Computed values

r²SCAN gives Sr3Ga2O6 in Pa-3 (no spin) a rigidity modulus of 41.1 GPa and a Young's modulus of 107 GPa.

r²SCAN predicts that Y4Ga2O9 in P21/c has a rigidity modulus of 63 GPa and a Young's modulus of 163 GPa.

r²SCAN gives Ho₃Cu₄Ge₄ in Immm a rigidity modulus of 76 GPa and a Young's modulus of 186 GPa.

r2SCAN+rVV10 predicts that ordered Cs₀.₅K₀.₅OH in I4/mcm has a rigidity modulus of 10 GPa and a Young's modulus of 26 GPa.

r²SCAN predicts that MgCr₂B₂ in I4/mmm (no spin) has a rigidity modulus of 77 GPa and a Young's modulus of 205 GPa.

r²SCAN predicts that SrMgH₄ in Cmc2₁ has a rigidity modulus of 29 GPa and a Young's modulus of 70 GPa.

r²SCAN predicts that MnPt₄ in Cmmm has a rigidity modulus of 88 GPa and a Young's modulus of 236 GPa.

r²SCAN predicts that Sr3SiO5 in I4/mcm has a rigidity modulus of 57 GPa and a Young's modulus of 142 GPa.

r²SCAN predicts that LiCuIn₂Se₄ in I-4 has a rigidity modulus of 19 GPa and a Young's modulus of 50 GPa.

r²SCAN predicts that TiNbB₂ in Amm2 has a rigidity modulus of 198.2 GPa and a Young's modulus of 468 GPa.

r2SCAN+U+rVV10 predicts that tetragonal spinel copper chromite has a rigidity modulus of 84 GPa and a Young's modulus of 219 GPa.

r2SCAN+rVV10 gives (C₆H₁₆O₂N₂)(HI₂O₆)(IO₃) in P2₁ a rigidity modulus of 12 GPa and a Young's modulus of 31 GPa.